Computed values

vdW-DF-C09 predicts that Cd5S4Se (space group I4/m) has an atomic volume of 20.5 Å³ per atom.
SevenNet-l3i5 (machine-learned potential) gives TiWO5 (space group Amm2) (-1% (010) biaxial strain) a strain energy of 3.931 meV atom⁻¹ and a ⟨σ∥⟩ (tension positive) of -4.776 GPa.